Simulation summary

Formula; Space group; Theory; Remark; E_form [eV atom⁻¹]
B4PN3; P-43m; MACE-MPA-0 (machine-learned potential); -; -0.5
MgSnSeTe; R3m; DFT (LDA); -; -0.4
Sc5AlN6; P31m; DFT-PBE; -; -1.7
VBiTe₄; P2/m; DFT (LDA); doubtful: it includes the strain energy of another functional's geometry; -0.1
Zr₂WHfSi₄; Pm; PET-OMat-S (machine-learned potential); -; -0.6
SnPN₃; Amm2; MACE-MPA-0 (machine-learned potential); -; -0.1
K₂O₆IBr; Cm; MACE-MPA-0 (machine-learned potential); -; -1.0
TiSnPb₂O₆; Amm2; DFT-PBE; -; -1.8